Simulation summary

Calculations on the reaction O-[C3H9Si]* + HfCp(OMe)3 → O-Hf(C5H5)(OMe)2* + [C3H9Si]OMe (HfCp(OMe)3 = (cyclopentadienyl)trimethoxohafnium) at a full inhibitor layer of (dimethylamino)trimethylsilane (bound by SiMe3(NMe2) + H* → SiC3H9* + C2H7N; 2.5 per nm²), less one molecule per cell, on a-HfO₂ slab with 6.7 surface OH per nm² (1.19 nm² slab cell, gas phase at 10 Pa) with transition-state theory on HSE06-D3(BJ)//r2SCAN+rVV10 (remark: not checked against measurements; from a constrained structure, not a true saddle; one patch of a glass that a learned potential made; with estimated vibrations) yield a log10(r_net / s⁻¹) per site at 150 °C, competing reactions neglected of -4.1, a log10(r_net / s⁻¹) per site at 250 °C, competing reactions neglected of -4.1 and a log10(r_net / s⁻¹) per site at 350 °C, competing reactions neglected of -4.4.